First-principles data

When Li5H4F in R-3m is calculated with r2SCAN+D3(BJ), the atomic volume is 8 Å³ per atom.
We ran MACE-MPA-0+D3(BJ) (machine-learned potential) on tetragonal LuHfTaO6 in P4_2nm, No. 102 and found that its enthalpy of formation is -3.6 eV per atom.